Simulation summary

[DFT-PBEsol] CoNi₂B (#1): volume = 9.0 Å³/atom